Relaxed structures from a DFT study of Fe at the coincidence interface of Ru(0001) with β-Si3N4(0001)

They can include metastable forms and reference structures, such as a clean host or a free molecule. Learned potentials proposed many of the starting structures, and made any amorphous part.

A slab (FeN96Ru150Si72, net moment 3.3 μB), relaxed in r2SCAN with the first 67 atoms held:
319
Lattice="13.5215 0 0 -6.7608 11.71 0 0 0 35.77" pbc="T T F"
N 11.282 1.07 15.294
N 2.063 1.39 15.295
N 6.953 1.432 15.294
N 4.525 4.998 15.295
N 0.169 5.326 15.295
N 8.827 5.316 15.28
N -2.257 8.893 15.28
N 2.044 9.211 15.294
N 6.948 9.215 15.28
Si 5.221 1.648 15.429
Si -1.186 2.462 15.429
Si 9.543 3.704 15.356
Si -1.563 5.524 15.421
Si 5.563 6.399 15.421
Si 2.723 7.604 15.429
Si 5.194 9.401 15.356
Si -1.219 10.318 15.356
Si -4.003 11.5 15.421
N 4.496 0.027 15.486
N -2.228 3.9 15.486
N 4.488 7.787 15.486
N 9.013 0.001 16.692
Si 10.805 0.17 16.692
Si 7.971 1.469 16.692
N 8.974 2.833 16.679
N 2.252 3.904 16.69
Si 8.375 6.158 16.708
N -4.508 7.808 16.66
Si -2.761 8.08 16.708
Si 7.904 9.185 16.708
Si 1.502 10.075 16.692
N -0.181 10.261 16.679
N 4.724 10.329 16.679
Si 1.597 2.174 16.758
N -0.166 2.264 16.848
N 4.882 2.631 16.848
Si 4.079 4.202 16.758
Si 1.082 5.337 16.758
N 2.041 6.818 16.848
N -2.109 6.414 16.856
N 6.606 6.427 16.856
N -4.501 10.583 16.856
Ru -3.128 5.488 18.645
Ru 6.313 7.772 18.645
Ru -3.189 10.163 18.645
Ru 2.24 0.791 18.666
Ru -0.457 0.888 18.69
Ru 6.22 3.066 18.69
Ru 9.002 3.11 18.708
Ru 4.955 5.45 18.666
Ru 7.588 5.405 18.734
Ru -0.438 5.472 18.666
Ru -1.716 7.775 18.734
Ru 0.995 7.76 18.69
Ru -0.434 10.147 18.708
Ru -5.877 10.243 18.734
Ru 4.95 10.166 18.708
Ru 4.944 0.763 18.763
Ru 3.578 3.05 18.85
Ru -1.814 3.144 18.763
Ru 0.849 3.183 18.85
Ru 2.329 5.48 18.85
Ru -4.508 7.808 18.815
Ru 3.627 7.806 18.763
Ru 7.614 0.785 18.866
Ru 10.392 0.82 18.866
Ru 2.272 10.108 18.866
N 4.504 0.002 6.5
N -2.253 3.906 6.5
N 4.506 7.806 6.5
N 11.256 1.063 6.7
N 2.05 1.436 6.706
N 6.972 1.413 6.7
N 4.492 4.963 6.706
N 0.216 5.314 6.706
N 8.81 5.338 6.694
N -2.268 8.867 6.694
N 2.051 9.238 6.7
N 6.976 9.219 6.694
Si 2.808 0.046 6.945
Si 5.39 1.449 6.945
Si 12.079 2.415 6.945
Si 9.57 3.949 6.933
Si -1.367 5.352 6.945
Si 5.316 6.315 6.945
Si 2.81 7.849 6.945
Si 5.393 9.256 6.933
Si -1.444 10.22 6.933
Si 10.762 0.187 8.049
Si 7.977 1.423 8.049
Si 8.298 6.202 8.045
Si -2.76 7.992 8.046
Si 7.98 9.23 8.045
Si 1.539 10.103 8.049
N 9.013 0.001 8.077
Si 1.538 2.299 8.058
N 9.059 2.851 8.14
N 2.252 3.905 8.087
Si 4.001 4.089 8.058
Si 1.219 5.327 8.058
N -4.508 7.808 8.071
N 4.697 10.246 8.14
N -0.239 10.326 8.14
N 4.696 2.439 8.155
N -0.238 2.521 8.154
N -2.064 6.342 8.151
N 6.522 6.423 8.151
N 2.3 6.753 8.155
N -4.462 10.658 8.151
N 4.505 0.001 9.553
N 11.294 1.003 9.569
N 1.978 1.429 9.576
N 7.005 1.475 9.569
Si 5.247 1.623 9.623
Si -1.221 2.451 9.623
Si 9.491 3.737 9.606
N -2.255 3.905 9.553
N 4.534 4.905 9.576
N 8.739 5.332 9.562
N 0.245 5.38 9.576
Si -1.512 5.526 9.621
Si 5.539 6.354 9.621
Si 2.731 7.639 9.623
N 4.506 7.807 9.553
N -2.227 8.808 9.562
N 1.98 9.235 9.569
N 7.006 9.283 9.562
Si 5.249 9.43 9.606
Si -1.222 10.257 9.606
Si -4.031 11.544 9.621
N 9.013 0.001 11.019
Si 10.769 0.186 11.005
Si 7.976 1.429 11.005
Si 1.534 2.293 11.014
N -0.229 2.47 11.05
N 4.736 2.473 11.05
N 9.012 2.868 11.027
N 2.252 3.905 11.025
Si 4.007 4.088 11.014
Si 1.216 5.333 11.014
Si 8.294 6.198 10.998
N -2.024 6.376 11.047
N 6.531 6.372 11.046
N 2.251 6.771 11.05
N -4.508 7.808 11.005
Si -2.755 7.99 10.998
Si 7.979 9.236 10.998
Si 1.534 10.099 11.005
N -0.229 10.277 11.027
N 4.735 10.279 11.027
N -4.511 10.675 11.046
N 11.289 1.031 12.45
N 6.984 1.457 12.45
N 8.771 5.327 12.44
N -2.239 8.838 12.44
N 2.007 9.225 12.45
N 6.986 9.258 12.44
N 4.503 0.003 12.497
N 2.009 1.422 12.458
Si 5.223 1.619 12.501
Si -1.212 2.475 12.501
Si 9.512 3.72 12.467
N -2.252 3.906 12.497
N 4.524 4.935 12.458
N 0.224 5.357 12.458
Si -1.535 5.52 12.497
Si 5.545 6.377 12.497
Si 2.747 7.62 12.501
N 4.506 7.804 12.498
Si 5.224 9.419 12.467
Si -1.218 10.284 12.467
Si -4.014 11.527 12.497
N 9.013 0.001 13.917
Si 10.776 0.182 13.882
Si 7.975 1.437 13.882
Si 1.538 2.287 13.895
N -0.219 2.464 13.943
N 4.736 2.485 13.943
N 9.019 2.868 13.894
N 2.252 3.905 13.923
Si 4.011 4.094 13.895
Si 1.209 5.333 13.895
Si 8.296 6.196 13.872
N -2.031 6.381 13.94
N 6.539 6.376 13.94
N 2.241 6.765 13.943
N -4.508 7.808 13.895
Si -2.754 7.993 13.872
Si 7.975 9.235 13.872
Si 1.528 10.094 13.882
N -0.233 10.283 13.894
N 4.732 10.273 13.894
N -4.511 10.667 13.94
Ru 0.915 1.538 20.807
Ru 3.59 1.502 20.829
Ru 6.285 1.565 20.815
Ru 11.733 1.576 20.815
Ru -0.495 3.943 20.828
Ru 4.967 3.925 20.808
Ru 7.648 3.888 20.794
Ru 10.34 3.92 20.769
Ru 0.873 6.242 20.806
Ru 9.008 6.203 20.791
Ru 3.66 6.261 20.829
Ru -3.118 8.603 20.791
Ru -0.434 8.584 20.795
Ru 2.258 8.563 20.816
Ru 4.986 8.6 20.768
Ru 7.627 8.61 20.791
Ru -1.807 10.896 20.768
Ru 6.304 10.945 20.794
Ru 8.991 1.581 20.887
Ru 2.252 3.902 20.854
Ru -1.828 6.235 20.872
Ru 6.312 6.271 20.872
Ru -4.489 10.912 20.871
Ru 0.893 10.898 20.887
Ru 3.634 10.937 20.887
Ru 2.248 0.775 22.945
Ru 0.883 3.118 22.947
Ru -0.455 5.472 22.945
Ru 4.961 5.464 22.946
Ru 7.664 5.462 22.941
Ru 10.348 5.46 22.946
Ru -1.802 7.812 22.941
Ru 6.312 7.824 22.948
Ru -3.144 10.14 22.947
Ru 7.656 10.149 22.94
Ru 4.961 0.766 22.965
Ru 7.645 0.776 22.956
Ru 10.368 0.796 22.957
Ru 13.065 0.784 22.953
Ru 3.617 3.114 22.951
Ru 6.305 3.119 22.951
Ru 9.013 3.145 22.952
Ru 11.7 3.128 22.962
Ru 2.258 5.481 22.95
Ru -4.509 7.808 22.96
Ru 0.906 7.808 22.954
Ru 3.616 7.819 22.963
Ru -0.471 10.138 22.954
Ru 2.265 10.142 22.956
Ru 4.976 10.142 22.953
Ru 0.904 1.558 25.107
Ru 3.601 1.559 25.114
Ru 6.304 1.56 25.111
Ru 9.012 1.56 25.112
Ru 11.721 1.56 25.113
Ru -0.453 3.907 25.105
Ru 2.251 3.901 25.099
Ru 4.954 3.903 25.12
Ru 7.66 3.907 25.103
Ru 10.362 3.906 25.11
Ru -1.807 6.244 25.116
Ru 0.899 6.24 25.116
Ru 3.606 6.241 25.119
Ru 6.309 6.246 25.119
Ru 9.01 6.243 25.104
Ru -3.155 8.585 25.103
Ru -0.452 8.583 25.108
Ru 2.246 8.58 25.11
Ru 4.965 8.588 25.109
Ru 7.66 8.588 25.104
Ru -4.507 10.925 25.117
Ru -1.806 10.923 25.114
Ru 0.9 10.925 25.114
Ru 3.605 10.928 25.114
Ru 6.312 10.928 25.108
Ru -0.449 0.776 27.249
Ru 2.252 0.778 27.241
Ru 7.66 0.776 27.241
Ru 10.364 0.778 27.243
Ru 0.884 3.111 27.22
Ru 3.604 3.115 27.237
Ru 6.323 3.113 27.227
Ru 9.013 3.123 27.242
Ru -0.453 5.461 27.24
Ru 2.251 5.464 27.238
Ru 4.958 5.463 27.234
Ru 7.661 5.463 27.243
Ru 10.362 5.463 27.244
Ru -1.807 7.805 27.241
Ru 3.606 7.823 27.228
Ru 6.311 7.804 27.247
Ru -3.157 10.142 27.243
Ru -0.451 10.143 27.242
Ru 2.25 10.146 27.242
Ru 4.96 10.148 27.242
Ru 7.66 10.143 27.242
Ru 4.955 0.776 27.254
Ru 11.715 3.123 27.252
Ru 0.898 7.801 27.253
Ru 9.013 7.804 27.254
Ru 0.9 1.561 29.288
Ru 3.604 1.556 29.299
Ru 6.308 1.559 29.286
Ru 9.015 1.556 29.288
Ru 11.716 1.555 29.288
Ru -0.453 3.901 29.287
Ru 2.224 3.882 29.301
Ru 4.982 3.878 29.31
Ru 7.662 3.902 29.286
Ru 10.364 3.9 29.291
Ru -1.804 6.242 29.295
Ru 0.904 6.238 29.299
Ru 6.306 6.239 29.303
Ru 9.012 6.242 29.291
Ru 3.604 6.279 29.311
Ru -3.156 8.582 29.291
Ru -0.454 8.584 29.289
Ru 2.249 8.581 29.286
Ru 4.961 8.584 29.288
Ru 7.66 8.583 29.291
Ru -4.509 10.927 29.295
Ru -1.806 10.922 29.289
Ru 0.902 10.926 29.291
Ru 3.603 10.93 29.289
Ru 6.309 10.923 29.29
Fe 3.601 4.686 31.185
